Relaxed structures from a DFT study of these cases:
- C on O's site with added H near the interface of amorphous HfO2 on amorphous InGaZnO4
- C on O's site near the interface of amorphous HfO2 on amorphous InGaZnO4

They can include metastable forms and reference structures, such as a clean host or a free molecule. Learned potentials proposed many of the starting structures, and made any amorphous part.

A periodic cell (CGa20Hf40In20O159Zn20, charge +1, net moment 1 μB), relaxed in r2SCAN:
260
Lattice="11 0 0 0 11 0 0 0 26.3517" pbc="T T T"
O 7.836 1.055 0.052
O 6.04 8.416 0.106
In 1.741 9.339 0.2
O 5.186 0.099 0.448
O 4.408 5.721 0.44
Ga 0.91 4.379 0.709
O 3.432 8.275 0.697
In 9.492 2.209 0.815
O 10.411 5.631 0.882
Zn 5.245 2.031 0.957
O 0.213 8.015 1.12
O 7.621 9.783 1.536
Zn 6.986 7.518 1.563
O 7.199 5.443 1.665
In 4.867 9.577 1.804
In 9.706 9.636 1.814
In 1.911 1.094 1.858
O 0.769 10.331 1.855
O 0.844 2.927 2.023
O 1.862 5.435 1.983
Zn 7.275 0.617 2.051
O 3.691 2.187 2.176
Ga 9.016 5.511 2.179
In 3.66 6.616 2.202
O 8.798 7.468 2.26
O 6.613 2.443 2.366
O 9.288 0.863 2.538
Ga 0.672 6.825 2.459
O 9.235 3.672 2.64
Zn 6.132 4.247 2.781
O 5.384 7.759 2.799
O 3.247 10.496 2.82
Zn 2.912 3.783 2.887
O 1.967 7.887 3.195
O 4.497 4.881 3.445
O 5.867 10.867 3.377
Ga 1.672 9.71 3.514
O 10.467 5.972 3.615
Zn 4.283 0.995 3.688
Zn 8.046 2.567 3.839
In 0.107 3.906 3.798
O 10.23 9.383 3.989
O 1.247 0.677 4.071
In 9.114 7.598 4.404
In 10.17 0.586 4.471
O 1.991 4.016 4.608
O 7.71 6.016 4.577
In 5.79 7.186 4.763
Ga 6.852 10.383 4.823
O 3.659 6.787 4.904
O 7.31 8.648 5.043
O 6.752 3.321 5.092
O 8.131 0.737 5.177
O 10.189 2.717 5.209
O 3.761 1.795 5.364
O 1.966 9.493 5.423
In 3.686 4.769 5.536
Ga 7.283 4.849 5.944
Ga 2.802 7.968 5.938
In 2.036 0.716 6.082
Zn 5.44 2.154 6.098
Zn 10.999 9.14 6.098
O 5.941 0.033 6.304
O 5.642 5.652 6.314
O 10.863 10.975 6.403
C 0.01 7.299 6.642
O 1.355 6.927 6.818
O 4.472 8.434 6.763
Ga 10.626 2.937 6.986
Ga 7.736 0.934 7.068
O 8.378 4.912 7.426
Ga 4.805 10.119 7.449
O 1.038 1.882 7.64
O 3.361 4.478 7.571
Ga 9.897 6.006 7.649
O 6.474 2.202 7.713
Zn 5.434 7 7.735
O 3.108 10.795 7.708
O 9.17 2.093 7.782
O 0.035 4.523 7.764
O 8.466 10.496 7.974
Zn 1.725 5.262 8.216
In 10.381 0.301 8.466
O 7.099 7.307 8.646
O 0.62 9.526 8.832
In 7.827 3.43 8.929
O 5.714 10.393 9.002
Zn 2.016 2.225 9.226
Ga 4.271 4.489 9.272
O 4.453 6.406 9.276
In 7.517 9.203 9.267
Ga 2.365 10.029 9.263
O 10.208 6.665 9.411
Zn 5.497 1.357 9.451
O 3.938 2.657 9.57
O 6.121 4.475 9.973
O 3.611 8.879 9.967
O 2.34 5.38 10.127
Ga 10.875 8.343 10.064
O 2.171 0.459 10.341
O 7.17 1.936 10.282
O 10.09 0.917 10.406
In 6.307 6.602 10.538
Ga 3.116 7.12 10.577
O 9.245 9.061 10.59
O 8.927 3.961 10.675
Ga 9.588 5.68 10.843
O 1.335 2.733 10.986
O 1.369 7.895 11.078
O 6.451 8.768 11.091
Ga 4.871 9.812 11.105
O 5.054 0.63 11.306
In 8.314 0.642 11.382
Zn 0.64 0.606 11.584
In 3.414 1.831 11.614
O 8.134 6.451 11.637
Zn 6.832 3.372 11.697
Ga 1.685 4.389 11.675
O 10.969 5.178 11.938
O 4.527 6.73 11.875
O 3.491 3.916 12.139
In 9.858 3.218 12.502
In 8.567 8.447 12.556
O 0.25 9.935 12.567
O 4.173 9.371 12.773
O 7.928 2.154 12.904
Ga 4.469 5.215 12.892
Ga 1.036 8.315 12.965
O 8.059 10.492 13.04
O 6.195 4.529 13.143
O 10.771 1.534 13.213
O 2.65 1.001 13.349
O 1.994 6.678 13.443
O 10.368 7.466 13.356
Zn 5.501 8.251 13.482
O 1.166 3.902 13.61
Zn 7.741 5.808 13.743
O 7.201 7.642 13.863
O 9.363 4.605 14.012
Zn 10.258 10.698 13.973
Hf 0.208 5.718 14.144
Zn 3.267 10.296 14.163
Hf 1.427 2.103 14.482
Hf 7.413 0.967 14.636
O 4.251 5.508 14.716
O 1.827 8.843 14.739
O 5.647 2.255 15.065
Hf 2.976 7.126 15.263
O 4.693 8.213 15.316
Hf 5.663 4.231 15.403
O 8.959 10.878 15.406
O 0.661 0.309 15.527
O 8.422 2.358 15.728
O 7.328 5.213 15.703
O 6.076 10.827 15.72
O 2.874 2.614 15.85
O 1.637 5.651 15.833
O 0.084 2.791 15.936
O 10.187 6.019 15.925
O 3.341 10.721 16.063
Hf 9.181 4.266 16.211
Hf 4.513 1.257 16.518
Hf 9.995 1.157 16.583
Hf 1.3 9.73 16.716
Hf 5.828 9.036 16.764
O 7.51 8.057 16.924
O 2.396 7.85 17.134
O 10.797 8.263 17.136
O 5.361 4.271 17.332
Hf 1.757 3.353 17.48
Hf 0.594 6.415 17.451
O 10.879 4.34 17.655
O 10.469 10.606 17.839
O 5.081 7.402 17.903
O 5.841 1.467 18.03
O 8.3 4.617 17.979
Hf 6.744 6.109 18.135
Hf 9.032 8.761 18.134
O 9.326 1.997 18.305
O 3.459 2.272 18.263
O 2.241 10.259 18.353
O 5.096 9.919 18.517
O 2.111 5.141 18.555
O 7.956 10.411 18.568
O 1.017 1.98 18.662
Hf 3.542 8.495 18.999
Hf 5.204 3.214 19.14
O 8.113 7.183 19.188
Hf 9.823 3.802 19.313
O 10.589 6.117 19.326
Hf 9.651 0.442 19.641
Hf 6.298 0.251 19.737
Hf 2.548 0.842 19.671
O 5.839 5.287 19.692
O 1.663 7.766 19.681
O 9.972 8.891 19.985
O 6.833 2.503 20.148
O 4.549 1.274 20.369
Hf 1.389 5.762 20.373
O 0.491 0.171 20.614
O 8.643 4.802 20.567
O 2.983 9.92 20.61
O 0.432 4.029 20.728
O 4.264 7.597 20.652
O 9.67 2.222 20.771
O 4.15 3.835 20.779
O 8.096 0.18 20.926
Hf 9.262 6.73 20.904
Hf 0.797 9.12 21.024
O 2.263 1.991 21.378
O 5.97 9.927 21.44
Hf 4.68 5.72 21.57
Hf 7.521 3.543 21.711
O 0.17 7.028 21.754
O 7.878 7.842 21.848
Hf 0.373 2.238 21.858
O 2.556 5.935 21.987
Hf 4.171 9.223 22.238
Hf 4.114 2.335 22.302
O 6.518 5.213 22.279
Hf 7.881 9.79 22.388
O 2.072 8.693 22.602
O 10.05 9.557 22.572
O 4.013 0.221 22.83
O 6.149 2.416 22.86
O 8.973 5.696 22.888
O 5.08 7.402 23.096
O 4.156 4.291 23.201
O 8.684 2.937 23.259
Hf 1.534 6.964 23.439
O 0.608 0.824 23.45
O 0.392 3.405 23.513
Hf 7.252 6.737 23.549
O 8.506 0.143 24.01
O 7.263 8.768 24.123
O 3.257 2.127 24.287
Hf 9.702 4.437 24.332
Hf 10.39 10.435 24.354
O 6.11 0.301 24.538
O 3.926 9.269 24.529
Hf 7.292 1.996 24.553
O 0.098 6.04 24.608
O 2.951 6.336 24.712
Hf 4.115 0.247 24.846
O 5.89 5.841 24.868
O 0.601 8.65 24.881
Hf 1.2 2.086 24.988
Hf 4.019 4.358 25.162
O 8.476 6.355 25.295
Hf 4.574 7.421 25.303
O 8.276 3.583 25.644
O 5.593 3.071 25.703
Hf 7.256 10.036 25.778
O 10.781 0.842 25.918
O 10.776 3.382 25.932
Hf 10.151 7.296 25.864
O 9.298 9.283 25.912
O 2.287 3.695 26.014
O 2.374 0.405 26.11
Zn 6.896 4.859 26.197

A periodic cell (CGa20Hf40In20O159Zn20, charge -1, net moment 1 μB), relaxed in r2SCAN:
260
Lattice="11 0 0 0 11 0 0 0 26.3517" pbc="T T T"
O 7.852 1.07 0.067
O 6.049 8.424 0.117
In 1.711 9.355 0.233
O 4.374 5.74 0.434
O 5.167 0.109 0.485
Ga 0.866 4.374 0.721
O 3.428 8.307 0.673
In 9.489 2.216 0.892
O 10.38 5.658 0.923
Zn 5.239 2.054 0.991
O 0.192 8.014 1.129
Zn 6.995 7.568 1.617
O 7.627 9.817 1.55
O 7.188 5.488 1.707
In 4.816 9.609 1.849
O 0.732 10.359 1.836
In 1.882 1.091 1.925
In 9.694 9.594 1.867
O 0.757 2.888 1.992
O 1.855 5.407 1.976
Zn 7.245 0.621 2.119
O 3.667 2.194 2.205
In 3.638 6.649 2.195
O 6.623 2.468 2.334
Ga 8.991 5.575 2.301
O 8.785 7.519 2.401
Ga 0.651 6.802 2.467
O 9.235 3.721 2.639
O 9.205 0.953 2.713
O 5.359 7.792 2.783
Zn 2.975 3.83 2.886
Zn 6.209 4.243 2.928
O 3.179 10.492 2.86
O 1.979 7.869 3.134
O 4.524 4.955 3.472
O 5.848 10.893 3.477
Ga 1.557 9.658 3.586
Zn 4.228 0.984 3.732
O 10.49 5.965 3.668
Zn 8.177 2.499 3.845
In 0.114 3.875 3.806
O 10.387 9.379 3.905
O 1.206 0.693 4.122
O 7.705 5.965 4.528
In 10.176 0.429 4.644
O 2.017 4.029 4.571
In 9.17 7.663 4.591
In 5.827 7.14 4.715
O 6.793 3.275 5.017
O 3.708 6.898 4.991
O 7.252 8.656 5.042
Ga 6.791 10.393 4.958
O 10.149 2.68 5.194
O 8.183 0.609 5.372
O 3.774 1.77 5.42
O 2.026 9.497 5.445
In 3.639 4.868 5.562
Ga 7.307 4.798 5.923
In 2.034 0.682 6.107
Zn 5.462 2.181 6.109
Ga 3.006 8.104 6.142
O 5.668 5.606 6.299
O 6 0.087 6.493
O 10.928 10.833 6.574
C 9.722 7.741 6.717
O 4.707 8.568 6.817
Zn 0.414 8.915 6.792
Ga 10.59 3.063 6.952
Ga 7.749 0.997 7.209
O 1.748 7.467 7.328
O 0.167 4.748 7.357
O 8.41 4.785 7.399
O 1.012 1.981 7.608
O 3.304 4.604 7.579
Ga 9.838 6.009 7.553
O 6.501 2.33 7.723
Zn 5.484 6.99 7.676
Ga 4.87 10.193 7.667
O 3.099 10.761 7.711
O 9.218 2.151 7.826
Zn 1.746 5.677 8.153
In 8.567 8.643 8.377
O 8.367 10.708 8.436
In 10.481 0.506 8.558
O 7.129 7.273 8.598
O 0.65 9.577 8.894
Zn 2.041 2.394 9.139
In 7.763 3.51 9.065
Ga 4.246 4.636 9.255
O 4.51 6.574 9.265
O 10.417 6.599 9.341
Ga 2.419 10.066 9.306
O 5.506 10.713 9.272
Zn 5.483 1.628 9.455
O 3.913 2.775 9.54
O 6.086 4.602 9.86
O 2.442 5.46 10.083
Ga 0.05 8.278 10.109
O 3.686 8.991 10.054
O 2.142 0.542 10.304
O 7.261 1.875 10.338
O 9.34 8.899 10.426
O 9.999 0.881 10.531
O 9.262 3.913 10.47
In 6.379 6.772 10.491
Ga 3.219 7.212 10.569
Ga 9.742 5.641 10.787
In 8.098 10.944 10.797
O 1.318 2.82 10.903
O 1.504 7.917 11.138
O 6.653 9.016 11.073
Ga 5.046 10.037 11.07
O 8.218 6.371 11.505
Zn 0.628 0.571 11.584
O 5.129 0.998 11.593
In 3.287 1.912 11.595
Ga 1.701 4.462 11.609
O 0.129 5.384 11.911
O 4.625 6.794 11.891
Zn 6.34 2.617 11.985
O 3.483 3.988 12.083
In 9.56 2.897 12.279
In 8.561 8.331 12.507
O 0.308 9.906 12.537
O 4.361 9.567 12.75
Ga 4.541 5.217 12.832
O 8.247 10.414 12.875
Ga 1.041 8.3 13.021
O 7.814 2.012 13.051
O 6.137 4.296 13.088
O 10.762 1.534 13.213
O 2.579 0.989 13.319
O 10.369 7.463 13.371
Zn 5.501 8.23 13.413
Zn 7.742 5.578 13.531
O 2.016 6.677 13.484
O 1.252 3.895 13.579
O 7.144 7.413 13.695
O 9.412 4.452 13.837
Zn 10.085 10.698 13.753
Hf 0.216 5.628 14.053
Zn 3.281 10.316 14.123
Hf 1.374 2.111 14.447
Hf 7.407 0.892 14.659
O 4.286 5.487 14.672
O 1.873 8.838 14.742
O 5.61 2.188 15.096
Hf 2.988 7.069 15.269
O 4.704 8.17 15.267
Hf 5.655 4.171 15.365
O 8.967 10.803 15.372
O 7.362 5.072 15.538
O 0.674 0.305 15.564
O 6.044 10.767 15.749
O 8.399 2.269 15.769
O 1.657 5.579 15.844
O 10.184 5.931 15.84
O 2.848 2.56 15.857
O 0.039 2.778 15.918
Hf 9.169 4.197 16.13
O 3.337 10.665 16.055
Hf 4.479 1.213 16.53
Hf 9.996 1.09 16.551
Hf 1.304 9.709 16.684
Hf 5.79 8.99 16.751
O 7.484 8.022 16.912
O 2.377 7.816 17.137
O 10.767 8.22 17.097
O 5.41 4.284 17.325
Hf 0.555 6.366 17.39
Hf 1.742 3.335 17.46
O 10.864 4.314 17.646
O 10.441 10.559 17.846
O 8.292 4.616 17.909
O 5.045 7.369 17.901
O 5.823 1.448 18.041
Hf 6.714 6.084 18.149
Hf 9.02 8.739 18.12
O 9.33 1.964 18.295
O 3.452 2.276 18.269
O 2.232 10.248 18.343
O 5.076 9.892 18.522
O 1.013 1.957 18.649
O 2.091 5.124 18.552
O 7.936 10.384 18.568
Hf 3.509 8.483 18.999
Hf 5.196 3.203 19.134
O 8.085 7.175 19.188
Hf 9.785 3.78 19.279
O 10.568 6.119 19.301
Hf 9.63 0.426 19.632
Hf 6.276 0.227 19.732
Hf 2.526 0.833 19.67
O 5.816 5.288 19.705
O 1.647 7.77 19.705
O 9.951 8.869 19.981
O 6.821 2.507 20.153
Hf 1.357 5.756 20.348
O 4.534 1.26 20.373
O 8.604 4.791 20.527
O 0.471 0.162 20.61
O 2.962 9.919 20.617
O 0.393 4.025 20.711
O 4.244 7.591 20.655
O 9.645 2.212 20.769
O 4.147 3.822 20.782
O 8.074 0.166 20.922
Hf 9.242 6.713 20.887
Hf 0.769 9.113 21.034
O 2.24 1.99 21.376
O 5.955 9.914 21.448
Hf 4.655 5.714 21.579
Hf 7.517 3.539 21.723
O 0.14 7.019 21.753
Hf 0.349 2.243 21.859
O 7.881 7.834 21.856
O 2.525 5.917 21.972
Hf 4.157 9.221 22.245
Hf 4.099 2.329 22.306
O 6.497 5.205 22.282
Hf 7.873 9.784 22.396
O 2.055 8.681 22.607
O 10.039 9.559 22.577
O 4.003 0.224 22.838
O 6.134 2.419 22.867
O 8.944 5.656 22.864
O 5.071 7.39 23.09
O 4.135 4.292 23.207
O 8.673 2.915 23.273
Hf 1.52 6.949 23.432
O 0.583 0.826 23.454
O 0.37 3.405 23.513
Hf 7.235 6.732 23.549
O 8.482 0.125 24.019
O 7.231 8.769 24.123
O 3.229 2.125 24.282
Hf 9.668 4.436 24.342
Hf 10.37 10.436 24.372
O 3.94 9.276 24.512
O 6.091 0.321 24.578
Hf 7.268 2.019 24.588
O 0.086 6.031 24.609
O 2.948 6.351 24.697
Hf 4.095 0.254 24.862
O 5.884 5.847 24.885
O 0.589 8.653 24.891
Hf 1.173 2.086 25.001
Hf 3.995 4.368 25.171
O 8.478 6.362 25.27
Hf 4.575 7.437 25.316
O 8.223 3.62 25.636
O 5.552 3.07 25.707
Hf 7.251 10.045 25.795
O 10.752 0.847 25.917
O 10.73 3.387 25.934
Hf 10.15 7.293 25.868
O 9.277 9.267 25.916
O 2.249 3.709 26.005
O 2.359 0.416 26.114
Zn 6.879 4.897 26.255

A periodic cell (CGa20Hf40In20O159Zn20), relaxed in r2SCAN:
260
Lattice="11 0 0 0 11 0 0 0 26.3517" pbc="T T T"
O 7.831 1.006 0.037
O 6.066 8.353 0.127
In 1.786 9.316 0.196
O 4.497 5.64 0.393
O 5.172 0.037 0.458
Ga 0.96 4.381 0.714
In 9.437 2.226 0.824
O 3.435 8.186 0.755
O 10.457 5.646 0.896
Zn 5.263 2.004 0.98
O 0.305 8.004 1.083
O 7.621 9.757 1.541
O 7.239 5.485 1.72
Zn 7.067 7.614 1.716
In 1.918 1.068 1.846
In 4.796 9.547 1.849
In 9.7 9.622 1.845
O 0.74 10.362 1.773
O 1.95 5.486 1.937
O 0.965 2.964 2.042
Zn 7.254 0.59 2.056
O 3.715 2.098 2.188
Ga 9.049 5.526 2.245
In 3.829 6.466 2.184
O 6.674 2.454 2.289
O 8.915 7.497 2.336
Ga 0.648 6.754 2.386
O 9.248 0.902 2.572
O 9.27 3.65 2.601
O 5.396 7.763 2.845
Zn 2.934 3.684 2.934
Zn 6.253 4.24 2.912
O 3.134 10.41 2.87
O 4.513 4.787 3.416
O 1.692 7.891 3.406
O 5.837 10.857 3.382
O 10.511 5.852 3.567
Ga 1.394 9.796 3.583
Zn 4.201 0.887 3.731
Zn 8.112 2.509 3.8
In 0.143 3.85 3.815
O 10.352 9.504 3.894
O 1.211 0.752 4.091
In 10.152 0.557 4.548
O 7.652 6.071 4.547
O 2.03 4.033 4.628
In 9.298 7.569 4.586
Ga 6.891 10.421 4.812
O 3.677 6.804 4.868
In 5.814 7.38 4.892
O 7.476 8.736 4.911
O 6.747 3.337 4.982
O 8.145 0.794 5.196
O 10.165 2.736 5.231
Ga 2.158 7.672 5.221
O 3.738 1.753 5.377
In 3.732 4.813 5.532
O 1.857 9.469 5.487
Ga 7.253 4.871 5.871
Zn 5.447 2.171 6.024
In 2.023 0.686 6.112
O 5.988 0.122 6.284
O 5.615 5.622 6.311
O 1.002 6.701 6.33
C 10.599 7.31 6.414
O 10.875 0.025 6.502
O 5.034 8.448 6.615
Zn 0.037 9.159 6.66
Ga 10.579 3.015 7
Ga 7.709 0.974 7.086
O 8.273 4.907 7.41
Ga 4.886 10.076 7.371
O 1.028 1.978 7.633
O 3.291 4.568 7.568
O 6.435 2.263 7.686
Ga 9.722 6.101 7.658
O 3.175 10.743 7.67
O 9.138 2.147 7.807
O 10.891 4.6 7.827
Zn 5.499 6.977 7.752
Zn 1.617 5.328 7.999
O 8.465 10.566 8.03
In 10.358 0.436 8.531
O 7.197 7.248 8.704
O 0.617 9.551 8.799
In 7.752 3.487 8.919
O 5.717 10.403 8.983
Zn 1.994 2.298 9.213
In 7.513 9.193 9.235
Ga 2.392 10.056 9.218
Ga 4.165 4.557 9.29
O 4.471 6.462 9.284
Zn 5.466 1.376 9.394
O 10.194 6.705 9.427
O 3.909 2.695 9.546
O 6.056 4.493 10.022
O 3.598 8.903 9.978
O 2.35 5.397 10.094
Ga 10.86 8.372 10.058
O 2.132 0.487 10.288
O 7.136 1.957 10.258
O 10.064 0.986 10.479
In 6.307 6.605 10.562
Ga 3.111 7.142 10.564
O 9.242 9.114 10.595
O 8.886 3.993 10.672
Ga 9.584 5.698 10.837
O 1.327 2.753 10.995
O 1.356 7.912 11.07
O 6.453 8.784 11.083
Ga 4.878 9.832 11.078
O 5.035 0.654 11.268
In 8.242 0.643 11.36
Zn 0.648 0.625 11.597
In 3.399 1.851 11.579
Zn 6.798 3.388 11.685
Ga 1.685 4.42 11.654
O 8.14 6.464 11.667
O 10.962 5.177 11.932
O 4.515 6.755 11.891
O 3.489 3.934 12.126
In 9.831 3.211 12.462
In 8.558 8.463 12.548
O 0.26 9.954 12.57
O 4.192 9.412 12.765
O 7.897 2.161 12.893
Ga 4.462 5.229 12.89
Ga 1.03 8.323 12.956
O 8.042 10.507 13.038
O 10.761 1.56 13.233
O 6.189 4.544 13.156
O 2.629 1.015 13.318
O 1.989 6.687 13.434
O 10.365 7.478 13.355
Zn 5.498 8.268 13.469
O 1.186 3.924 13.613
Zn 7.747 5.823 13.741
O 7.199 7.661 13.871
O 9.365 4.597 14.004
Zn 10.257 10.715 13.963
Hf 0.203 5.719 14.134
Zn 3.257 10.317 14.144
Hf 1.424 2.126 14.468
Hf 7.413 0.968 14.628
O 4.242 5.506 14.72
O 1.831 8.851 14.732
O 5.648 2.254 15.059
Hf 2.975 7.13 15.254
O 4.693 8.212 15.308
Hf 5.666 4.233 15.391
O 8.961 10.877 15.399
O 0.665 0.312 15.524
O 8.425 2.355 15.726
O 7.331 5.218 15.707
O 6.08 10.825 15.716
O 2.877 2.614 15.847
O 1.636 5.657 15.826
O 0.088 2.791 15.937
O 10.188 6.016 15.922
O 3.341 10.728 16.048
Hf 9.188 4.262 16.203
Hf 4.517 1.257 16.513
Hf 9.999 1.152 16.578
Hf 1.306 9.731 16.707
Hf 5.835 9.027 16.754
O 7.518 8.048 16.921
O 2.402 7.847 17.129
O 10.805 8.257 17.131
O 5.366 4.253 17.322
Hf 0.602 6.41 17.448
Hf 1.764 3.345 17.48
O 10.886 4.336 17.652
O 10.477 10.599 17.831
O 5.09 7.39 17.892
O 5.847 1.452 18.026
O 8.309 4.601 17.974
Hf 6.756 6.098 18.122
Hf 9.041 8.749 18.133
O 9.335 1.983 18.309
O 3.466 2.261 18.26
O 2.254 10.253 18.343
O 5.105 9.904 18.509
O 2.118 5.136 18.551
O 7.965 10.399 18.563
O 1.023 1.973 18.66
Hf 3.549 8.483 18.995
Hf 5.218 3.201 19.134
O 8.125 7.167 19.181
Hf 9.833 3.787 19.31
O 10.596 6.109 19.324
Hf 9.662 0.426 19.642
Hf 6.308 0.235 19.737
Hf 2.555 0.828 19.668
O 5.845 5.276 19.676
O 1.669 7.757 19.677
O 9.983 8.89 19.976
O 6.844 2.483 20.144
O 4.555 1.252 20.364
Hf 1.399 5.755 20.375
O 0.504 0.158 20.607
O 8.649 4.779 20.56
O 4.273 7.579 20.644
O 2.996 9.905 20.604
O 0.441 4.02 20.723
O 9.674 2.209 20.783
O 4.16 3.817 20.767
O 8.105 0.162 20.922
Hf 9.274 6.703 20.904
Hf 0.799 9.107 21.034
O 2.269 1.979 21.371
O 5.981 9.909 21.434
Hf 4.696 5.698 21.561
Hf 7.541 3.511 21.718
O 0.183 7.016 21.75
O 7.898 7.825 21.84
Hf 0.383 2.229 21.865
O 2.569 5.917 21.986
Hf 4.182 9.2 22.238
Hf 4.124 2.31 22.293
O 6.538 5.191 22.257
Hf 7.896 9.775 22.391
O 2.094 8.673 22.596
O 10.069 9.546 22.564
O 4.019 0.187 22.831
O 6.157 2.378 22.841
O 8.993 5.674 22.876
O 5.093 7.383 23.092
O 4.179 4.269 23.18
O 8.672 2.934 23.297
O 0.614 0.812 23.44
O 0.381 3.393 23.519
Hf 7.28 6.71 23.538
Hf 1.559 6.947 23.451
O 8.51 0.113 23.991
O 7.276 8.732 24.121
O 3.254 2.109 24.259
Hf 9.692 4.435 24.369
Hf 10.391 10.431 24.363
O 6.113 0.258 24.538
Hf 7.267 1.979 24.579
O 0.114 6.03 24.601
O 3.929 9.24 24.566
O 2.977 6.316 24.716
O 5.934 5.801 24.836
Hf 4.12 0.231 24.85
O 0.619 8.643 24.867
Hf 1.19 2.083 24.989
Hf 4.053 4.3 25.142
O 8.519 6.306 25.285
Hf 4.617 7.385 25.309
O 5.573 2.966 25.659
O 8.252 3.573 25.681
Hf 7.244 9.99 25.789
O 10.753 0.864 25.887
Hf 10.186 7.298 25.867
O 9.303 9.257 25.913
O 10.784 3.391 25.96
O 2.305 3.677 25.99
O 2.373 0.393 26.087
Zn 6.944 4.942 26.252
